DFT results

compound, symmetry, case, method, result
CuAu-ordered Ga₀.₅Al₀.₅N, -, "biaxially strained by +2.4% in the (001) plane, cell otherwise fixed", PBEsol, ⟨dNN⟩ 1.939 Å; smallest first-neighbour distance of gallium 1.980 Å; first-shell Ga bond distance (max.) 1.980 Å
ZrTa2B6, R-3m, -, PET-OMAD-S (machine-learned potential), formation energy per atom -0.9 eV atom⁻¹
trigonal YAlN₂, P3m1, (0001)-plane biaxial strain: +2%, PBEsol, cell parameter a 3.529 Å; cell length c 5.311 Å; mass per unit volume 4.172 g cm⁻³; ⟨dNN⟩ 1.986 Å; smallest first-neighbour distance of yttrium 2.148 Å; first-shell Y bond distance (max.) 2.332 Å
rhombohedral B₂PSb, R3m, "+3% strain along the [0001] axis, no transverse cell relaxation", PBE0@PBE, "computed direct gap Eg,dir 2.962 eV"